1. a-Ga-Zn-O (cation ratio Ga:Zn = 1:2), Zn atom (with a share of the trapped electrons; neighbours O at 2.03, 2.16 and 2.42 Å; nearest metal Zn at 2.44 Å; 2.08 Å from the defect) at an O vacancy holding one H (charge -1; as H on metal; the missing O was bonded to 1 Ga and 3 Zn; nearest metals Ga at 1.8 Å, Zn at 2.1 Å, Zn at 2.2 Å, Zn at 2.8 Å and Zn at 3.2 Å): LAK ΔSCF on r²SCAN geometries (remark: not checked against measurements; a learned potential made the glass; metals trap two of the electrons, and in HSE06 such forms are almost never as stable as charge +1; without the cell's charged background, about 0.2 eV higher per unit of positive charge) Zn 2p BE shift vs. mean Zn BE of the defect-free film 0.51 eV
2. amorphous In2O3, O atom (neighbours In at 2.17 Å (which has 6 O), In at 2.18 Å (6 O), In at 2.29 Å (6 O), In at 2.37 Å (6 O)), pristine structure from quench run 5: LAK ΔSCF on r²SCAN geometries (remark: not checked against measurements; a learned potential made the glass) O 1s BE shift vs. mean O BE of the defect-free film -0.60 eV
3. CuAu [P4/mmm, No. 123], cleavage on the (110) plane, L1_0 structure, cleaved between layers 1.42 Å apart into Cu- and Au-terminated surfaces: DFT (r2SCAN) rigid-body separation energy E_sep at a crack opening of 0.15 Å 0.078 J m-2, rigid-body separation energy E_sep at a crack opening of 0.3 Å 0.258 J m-2, rigid-body separation energy E_sep at a crack opening of 0.45 Å 0.489 J m-2, rigid-body separation energy E_sep at a crack opening of 0.6 Å 0.741 J m-2, rigid-body separation energy E_sep at a crack opening of 0.7 Å 0.893 J m-2, rigid-body separation energy E_sep at a crack opening of 0.8 Å 1.062 J m-2
4. amorphous mixed oxide of indium, gallium and zinc in the atomic proportions 3:1:2, O vacancy holding one H (charge +1): DFT (r2SCAN) (remark: not checked against measurements; a learned potential made the glass; without the cell's charged background, about 0.2 eV higher per unit of positive charge; with the core hole its sign may differ; some sites aren't minima in HSE06; some sites include a lasting rearrangement of the glass) initial-state O 1s BE shift (avg. over O within 4 Å of the defect vs. same atoms without it, avg. of 21 sites) 0.08 eV, initial-state O 1s binding energy shift (averaged over O atoms within 4 Å of the defect, relative to the same atoms in the defect-free structure, minimum of 21 sites) -0.20 eV, initial-state O 1s ⟨EB(with defect) − EB(without defect)⟩ over the same O atoms within 4 Å of the defect (maximum of 21 sites) 0.23 eV
5. HfO2 [Pca21], Y on Hf's site next to interstitial H, charge -1, spin 1/2, about C1 symmetry, nucleus: O with 1 H at 1.53 Å, 2 Hf at 2.07 to 2.14 Å and 1 Y at 2.19 Å, 1.53 Å from the atom with the most spin: PBEsol on HSE06 geometries (remark: this charge is never the stable one; the electron may be partly the host's own) ¹⁷O isotropic hyperfine coupling constant -103 MHz, A_dip(¹⁷O) (A∥ = A_iso + 2A_dip) -38.9 MHz, ¹⁷O nuclear quadrupole coupling e²Qq/h -3.84 MHz, ∫(ρ↑ − ρ↓) dV over the atom's Voronoi cell 0.244 electrons
6. a-In-Zn-O (cation ratio In:Zn = 5:1), In atom (bonded to 5 O; 3.72 Å from the defect) at an O vacancy (charge +2; the missing O was bonded to 3 In; nearest metals In at 1.9 Å, In at 2.1 Å, In at 3.0 Å, In at 3.6 Å and In at 3.7 Å): HSE06 on r²SCAN geometries (remark: such values missed their lab check, which had only other elements; a learned potential made the glass; includes a lasting rearrangement of the glass) C_Q(¹¹⁵In) 154 MHz
7. gaseous Mg(EtCp), name: (ethylcyclopentadienyl)magnesium: G0W0@ωB97X-D3(BJ)//ωB97X-D3(BJ) (remark: not checked against measurements) BE of occupied level 7 (levels counted from the highest, degeneracies grouped) 13.1 eV, BE of occupied level 8 (levels counted from the highest, degeneracies grouped) 13.4 eV, BE of occupied level 9 (levels counted from the highest, degeneracies grouped) 13.6 eV, BE of occupied level 10 (levels counted from the highest, degeneracies grouped) 14.5 eV, BE of occupied level 11 (levels counted from the highest, degeneracies grouped) 15.4 eV, BE of occupied level 12 (levels counted from the highest, degeneracies grouped) 16.6 eV
8. single O atom inserted into amorphous Cu50Ta50, one simulation cell, highest-energy saddle on the lowest-barrier system-spanning path, near neighbours Ta 2.00, 2.01, 2.04, 2.13 Å, without ZPE: PBEsol on rescaled r²SCAN geometries (remark: not checked against measurements; for H in metallic glasses such barriers are mostly above the measured ones; a learned potential made the glass) activation energy for permeation per atom relative to triplet O2 gas -2.57 eV, Ea,diff 1.37 eV
9. theta-aluminum oxide, Mg_Al–N_O center, global-minimum configuration found for each charge state: DFT (r2SCAN) (remark: not checked against measurements) lowest principal elastic dipole moment at charge 0 (positive sign: defect expands the lattice) -4.8 eV, P2 (q = 0), elastic dipole tensor eigenvalue with P1 ≤ P2 ≤ P3 (positive for expansion) 13.9 eV, highest principal component of the elastic dipole tensor, P_max (charge state 0, positive for expansion of the host) 17.5 eV
10. HfZrO4 (HZO) [P-1, No. 2], point defect F_i, ordered alloy, chemical potentials referenced to the elemental phases: hybrid DFT (HSE06) (remark: a lower state may be missing; the guest may have taken a host atom's site; not checked against measurements) formation energy in the +3 charge state with the Fermi level at the valence band maximum -3.74 eV
11. amorphous In-Ga-Zn oxide (In:Ga:Zn = 2:3:1), In atom (with a share of the trapped electrons; neighbours O at 2.14, 2.19 and 2.23 Å; nearest metal Ga at 2.99 Å; 1.63 Å from the defect) at an O vacancy (charge 0; the missing O was bonded to 1 In and 2 Ga; nearest metals In at 1.6 Å, Ga at 1.8 Å, Ga at 2.1 Å, In at 2.9 Å and In at 3.6 Å): LAK ΔSCF on r²SCAN geometries (remark: not checked against measurements; a learned potential made the glass) In 3d BE shift vs. mean In BE of the defect-free film -0.82 eV
12. bare AlN(10-10), O atom (in C12H10Co2O6; bonded to C; 2.8 Å above the adsorbate-free surface's top heavy atom) of reacted dicobalt hexacarbonyl tert-butylacetylene (rearranged), coverage 0.59 per nm²: r²SCAN on r²SCAN+rVV10 geometries (remark: other products may be lower) ground-state q_Bader(O) -1.15 e
13. the reaction SiH3CH3* → SiH2CH3* + H* on Si-terminated CoSi2(111) precovered with 6.3 CH2CHCH2 per nm², 1.12 nm² cell: r²SCAN+rVV10//rev-vdW-DF2 (remark: the same calculation in rev-vdW-DF2 missed its lab check on clean surfaces' barriers; the surface itself rearranges; the layer rearranges into a higher form than its reference, and a lower one may exist; the search may have missed a lower arrangement of the layer; no saddle was found on the path) height of the proposed path's energy maximum above the individually adsorbed products 1.81 eV
14. gas-phase reaction Si(CH3)4 + HI → SiI(CH3)3 + CH4: PW6B95-D3(BJ)//ωB97X-D3(BJ) enthalpy change of the reaction at 298 K -102.4 kJ mol⁻¹
15. zinc-blende InP [F-43m], C on P's site next to a vacancy of P, charge 0, atom: In with 1 C at 2.18 Å and 2 P at 2.55 to 2.56 Å, 2.2 Å from the defect: HSE06 ΔSCF on r²SCAN geometries (remark: such values missed their lab check, which had only other elements; one k-point can split like atoms by about 0.3 eV) ΔBE(In 3d) vs. defect-free bulk 0.30 eV
16. C on Se's site beside C on Se's site across the layer in free-standing monolayer 2H-WSe2: r²SCAN+rVV10 (remark: such values missed their lab check) ε(+/0) − Ev -0.27 eV, Ec − ε(+/0) 1.97 eV, ε(+1/0) − E_vac -5.61 eV, ε(0/-) − Ev 0.71 eV, Ec − ε(0/-) 0.99 eV, ε(0/-1) − E_vac -4.63 eV
17. (110) ZnF2 surface, ligand transfer F* + AlCl2(CH3) → Cl* + AlFCl(CH3), which hands Cl to a top Zn atom (originally bonded to 5 F), 1.65 nm² slab cell: ωB97M-V//r²SCAN+rVV10 (remark: not checked against measurements) energy of the deepest well located, relative to the separated reactants -3.29 eV, reaction energy from the most strongly bound state found to the separated products 2.76 eV
18. interstitial F in the subsurface of Co/Si-terminated CoSi(100), weakest-bound F at 5.1 atoms/nm² (4/cell), most stable site at 2.15–4.3 Å depth, others still adsorbed: RPBE on rescaled rev-vdW-DF2 geometries (remark: the same calculation in rev-vdW-DF2 missed its lab check on pure metals; metastable, as a structure with a displaced host atom lies lower) energy difference ΔE with respect to F at the surface adsorption site 5.69 eV
19. beta-Si3N4 [P63/m], P on N's site, 6h N site, charge -2, P relaxed off the site, no free-carrier scattering, 1e20 defects/cm³, averaged over directions: HSE06 (partly with r²SCAN force constants) + T-matrix and Boltzmann transport (remark: the same calculation in r2SCAN missed its lab check on dopants that give free carriers; the defect's scattering is probably a little low; this method makes the pure crystal's conductivity far too high) lattice contribution to the thermal conductivity at 200 K 119 W/(m K), lattice contribution to the thermal conductivity at 400 K 63.4 W/(m K), lattice contribution to the thermal conductivity at 600 K 46.0 W/(m K)
20. TiN(001)/a-Ta2O5/TiN(001) (+5.2 O/nm²), O atom (bonded to 1 Al at 1.79 Å and 1 Ta at 1.87 Å with an angle of 144°; bonded to the added Al; 2.0 Å into the amorphous Ta2O5 from the electrode's outer plane) at Al on Ti's site (0.3 Å outside the electrode's outer plane) in a stack: r²SCAN ΔSCF (remark: atoms' shifts narrowly missed their lab check; one small model of the interface; the oxide's binding energies are probably too high) O 1s core-electron binding energy (CEBE) from the Fermi level, with one-line calibration to experiment 529.82 eV
21. reaction H2O2* → 2 OH* on Ir(111) precovered with 1.9 (MeCp) per nm², slab cell with a surface area of 1.61 nm²: r²SCAN+rVV10//rev-vdW-DF2 (remark: the same calculation in rev-vdW-DF2 missed its lab check on clean surfaces' barriers; no saddle was found on the path) proposed-path barrier height above the adsorbed initial state 0.00 eV, height of the proposed path's energy maximum above the individually adsorbed products 2.73 eV
22. YAG (YAG) [Ia-3d, No. 230], point defect Cr_i: hybrid DFT (HSE06) (remark: a lower state may be missing; a further charge may be stable; this method missed its lab check) most positive thermodynamically stable charge state 4 e, q_min (lowest stable charge state) 0.00 e
23. bilayer of GaSe-type Ga2SSe (S-Ga-Ga-Se from the bottom) on H-MoTe2 in AbA AccA stacking, registry given bottom first, anions in caps, strained to a shared lattice constant a: optB86b-vdW (remark: not checked against measurements; sensitive to the choice of valence shells) energy relative to AbA BaaB stacking 72.88 meV per unit cell, spacing of the atomic planes bounding the van der Waals gap 3.929 Å
24. a-WO3, one N2 molecule: transition-state theory on PBE0-D3(BJ) on r²SCAN+rVV10 geometries (remark: not checked against measurements; a learned potential made the glass; its cells are open ones, with large voids; uncertain by an order of magnitude or more; a real film may be far more permeable; in some cells the gas only turns or shifts at the saddle, or a lower path may be missing, or the top is approximate, as no saddle converged, or what the saddle joins is unconfirmed, or the barrier is only a lower bound for its path) log10 P (P in mol m⁻¹ s⁻¹ Pa⁻¹, dilute gas, 25 °C, median of 3 cells) -10.4, log10 P (P in mol m⁻¹ s⁻¹ Pa⁻¹, dilute gas, 200 °C, median of 3 cells) -11.3, log10 P (P in mol m⁻¹ s⁻¹ Pa⁻¹, dilute gas, 400 °C, median of 3 cells) -11.6
25. a-ZnSnO3, reaction Zn-O + NH3 → Zn-NH2 + H-O of one molecule with one Zn-O bond, on average for 3 bonds taken as representative: PBE0-D3(BJ) on r²SCAN+rVV10 geometries (remark: the same calculation in r2SCAN+rVV10 missed its lab check on reaction energies; a learned potential made the glass; the search is unsure in glasses with a metal; at some sites it includes a lasting rearrangement of the glass; at some sites the energy may include a settling of the glass) ΔEr with respect to the isolated gas molecule and the empty glass host (exothermic if < 0) 1.03 eV
26. Si3H8* → SiH3SiH2SiH2* + H* on Si-terminated IrSi(011) (b < a < c) with 5.1 F nm⁻² preadsorbed, slab cell with a surface area of 1.57 nm²: optB88-vdW//rev-vdW-DF2 (remark: the same calculation in rev-vdW-DF2 missed its lab check on clean surfaces' barriers; the clean surface's value is doubtful) ΔEa,app (covered − clean), with gas-phase reference states -0.22 eV
27. 4H-silicon carbide, N_C–N_i center, quasi-cubic C site, spin moment 0 μB in charge state +2 and 1 μB in charge state +1: DD-r²SCAN (remark: the pair isn't bound at some charges; such barriers missed their lab check, and real ones can be far lower) Eb,p (classical, CC diagram, q = +1 before capture) 0.00 eV, nonradiative hole capture barrier in the Marcus approximation, charge state +1 before capture 0.00 eV
28. V_Si near the Si2N2O/Si(001) interface, distance to interface 1: 2.3 Å, within Si, site coordination: 4 Si, Fermi level: Si VBM, reference phase: Si: hybrid DFT (HSE06) (remark: one site in one model; a nearby site is lower; a lower state of another sort isn't counted; includes a wider rearrangement of the stack; not checked against measurements) formation energy, charge state +1 2.33 eV
29. reaction HI* → H* + I* on Ru(0001) precovered with 2.9 tmm per nm², 1.02 nm² cell, tmm: trimethylenemethane: harmonic transition-state theory on optB88-vdW//rev-vdW-DF2 (remark: the same calculation in rev-vdW-DF2 missed its lab check on clean surfaces' barriers) log10 of the forward rate coefficient in s⁻¹ at 200 °C 8.4, log10 of the forward rate coefficient in s⁻¹ at 300 °C 8.9, log10 of the forward rate coefficient in s⁻¹ at 400 °C 9.3, log10 of the reverse reaction rate per site in s⁻¹ at unit coverages and 300 °C -7.5
30. hexagonal lanthana [P-3m1, No. 164], Al_La–Zr_La center, charge 0, spin 1/2, about Cs symmetry, nucleus: Al with 4 O at 1.78 to 1.84 Å, 1 Zr at 3.12 Å and 2 La at 3.23 Å, part of the defect, 3.12 Å from the atom with the most spin: hybrid DFT (HSE06) (remark: this charge is never the stable one) quadrupole coupling constant CQ(²⁷Al) 10.1 MHz, EFG asymmetry parameter η 0.17, ∫(ρ↑ − ρ↓) dV over the atom's Voronoi cell 0.009 electrons, atomic s spin population ρs (PAW sphere) 0.005 electrons, p-orbital spin population in the atom's PAW sphere 0.001 electrons, d-orbital spin population in the atom's PAW sphere 0.002 electrons
31. a-GeS2, reaction Ge-S + HCl → Ge-Cl + H-S of one molecule with one Ge-S bond, local geometry of one site selected for a low transition state: Ge–S 2.34 Å, Ge–S–Ge 83°, 2 S nearest neighbours at the attacked Ge, 2 Ge at the leaving S: r²SCAN on r²SCAN+rVV10 geometries (remark: barely checked against measurements; a learned potential made the glass; probably about 0.2 eV too low, to judge by coupled cluster on molecules) energy of the transition state with respect to the separated reactants (free molecule and glass) 0.38 eV, Ea (from the molecule's lowest state next to the bond) 0.19 eV
32. SiO2 on the polar faces of 4H-SiC, added N atom (bonded to 2 H at 1.01 Å and 1 C at 1.47 Å; 0.7 Å into the amorphous SiO2 from the interface at the C face (000-1) of 4H-SiC) at a C dangling bond (backed by three Si) with added NH2 (charge 0; 0.6 Å into the amorphous SiO2 from the interface at the C face (000-1) of 4H-SiC) in a stack: PBEsol ΔSCF on HSE06 geometries (remark: atoms' shifts narrowly missed their lab check; one small model of the interface) binding-energy separation between the N 1s core level and the 4H-SiC VBM (calibrated with one measured line) 397.26 eV